We ran r2SCAN meta-GGA on O8SnW2 (space group P2/c, #13) and found that its lattice thermal conductivity along the a axis at room temperature from the Boltzmann transport equation with r2SCAN is 10.21 W/m·K, its κph(300 K) parallel to b from the Peierls–Boltzmann equation at the r²SCAN level is 7.73 W/m·K, its lattice thermal conductivity along the c axis at room temperature (BTE, r2SCAN) is 10.35 W/m·K, its phonon mean free path at 50% cumulative lattice thermal conductivity at room temperature (BTE, r2SCAN) is 96.9 nm, its direction-averaged phonon thermal conductivity of the isotopically pure crystal at room temperature from the Boltzmann transport equation with r2SCAN is 9.10 W/m·K and its four-phonon contribution to the total scattering rate of heat-carrying phonons at room temperature (BTE, r2SCAN) is 3.8 %. We ran strained cells' levels (r2SCAN, without spin-orbit coupling) on Bi2S4Sn (space group R-3m, #166) and found that its electron deformation potential is 4.1 eV. We ran r2SCAN meta-GGA on germanium nitride(10-11) surface (space group P31c, #159) (remark: may be polar) and found that its surface energy σ is 2.23 J m⁻². When ordered Mg0.5Hg0.5Te (space group I-42d, #122) (temperature: 600, bands: hse06, carriers: holes, doping: 19) is calculated with r2SCAN's bands fitted to HSE06's (with spin-orbit coupling), the band gap used in the calculation (HSE06 with spin-orbit coupling) is 1.29 eV. When In4Se3S (space group P63mc) is calculated with HSE06 hybrid DFT, the calculated minimum direct band gap is 1.36 eV. When ordered Mg0.75Hg0.25Te (space group P-43m, #215) is calculated with HSE06 hybrid DFT, the largest principal value of the lattice thermal conductivity tensor at room temperature (HSE06, phonon BTE) is 3.06 W/m·K. We ran r2SCAN meta-GGA on AlGd3O(210) surface (space group P4/mbm, #127) and found that its vacuum work function is 3.23 eV. When AsLiO4Zn (space group Imma, #74) is calculated with HSE06 hybrid DFT, the calculated energy gap is 3.75 eV. When PdSO4 (space group C2/c) is calculated with r2SCAN meta-GGA, the formation energy from the elements is -1.06 eV atom⁻¹. When strontium tellurate (space group P21/c, #14) is calculated with r2SCAN+rVV10, the modulus of elasticity in shear is 32 GPa and the E is 80 GPa. When Ag3InZn (space group P-1, #2) is calculated with r2SCAN meta-GGA, the mean atomic volume is 17.7 Å³/atom. We ran r2SCAN meta-GGA on ordered In0.5Al0.5Se (space group I4/mcm, #140) and found that its mass density is 4.77 g cm⁻³, its energy relative to competing phases is 50 meV/atom, its energy of cohesion is 3.56 eV atom⁻¹ and its DOS at EF is 0.01 per eV per atom. When Ga3BO6 (space group Pnma) (temperature: 300) is calculated with Boltzmann equation in r2SCAN, the average lattice thermal conductivity at room temperature from the Boltzmann transport equation with r2SCAN is 5.31 W/m·K, the minimum over directions of the r2SCAN lattice thermal conductivity (LTC) at room temperature is 4.69 W/m·K, the anisotropy factor κ_lat(max)/κ_lat(min) at room temperature from the BTE with the r2SCAN meta-GGA is 1.30, the mean phonon Γ/ω at room temperature (r2SCAN BTE) is 1.93 % and the proportion of κL due to wave-like phonon tunnelling at room temperature (Boltzmann equation, r2SCAN) is 10.26 %. When AlCuS4Zn2 (space group I-4, #82) is calculated with r2SCAN+rVV10, the mean atomic volume is 18.8 Å³/atom. We ran r2SCAN meta-GGA on the (211) surface of Fe2BiO (space group I41/amd) (remark: perhaps lowered by a distortion) and found that its surface energy σ is 0.42 J m⁻². We ran DD-r2SCANH with spin-orbit coupling on chalcopyrite copper aluminum diselenide (space group I-42d, #122) and found that its calculated energy gap is 2.49 eV. Experiment gives it a band gap of 2.67 eV (chalcopyrite). We ran r2SCAN meta-GGA on NbSnTi2 (space group P42/mmc, #131) and found that its mean atomic volume is 18.3 Å³/atom. We ran r2SCAN+rVV10 on HgMg2S2Se (space group Cmc21, #36) and found that its mass density is 4.42 g cm⁻³, its energy relative to competing phases is 90 meV/atom and its energy of cohesion is 3.33 eV atom⁻¹. We ran r2SCAN meta-GGA on Cu2Li2P2Sr (space group R-3m, #166) and found that its frequency of the highest optical mode at q = 0 neglecting LO–TO splitting is 392 1/cm, its wavenumber of the softest optical phonon is 91 1/cm and its vibrational frequency of strontium moving in phase with its own copies is 114.1 1/cm. We ran r2SCAN meta-GGA on Y4AsS2 (space group Cmcm) and found that its total magnetic moment per atom is 0.00 μ_B/atom. When silver(I) tungstate (space group Pnnm, #58) is calculated with HSE06 hybrid DFT, the formation energy from the elements is -1.26 eV atom⁻¹. In experiments on Ag2WO4 (phase not stated), the formation enthalpy is -221.2 kcal/mol (298 K). We ran HSE06 hybrid DFT on AgBHg2Se4 (space group I-4, #82) and found that its calculated energy gap is 0.66 eV. When Cs3P7(210) surface (space group P41, #76) is calculated with r2SCAN meta-GGA, the surface energy σ is 0.18 J m⁻². We ran linear response in r2SCAN on GeS2Sc3 (space group C2/m, #12) (spin-orbit: if heavy) and found that its electron-phonon mass enhancement parameter λ is 0.25.